[r2SCAN] NbMgSr2O6 [Fm-3m, No. 225]: highest-frequency O NQR line = 0.675 MHz
[r2SCAN] Ga5Pt2Sr5 [C2/m, No. 12]: Drude plasma energy ħΩ_p = 3.19 eV, Fermi velocity vF (rms) = 3.47 ×10⁵ m/s, product of resistivity and mean free path = 18.7 ×10⁻¹⁶ Ω m², lowest free-carrier plasma energy = 2.26 eV, plasma frequency along the direction where it is highest = 4.07 eV, ρλ product along the best axis = 12.6 ×10⁻¹⁶ Ω m²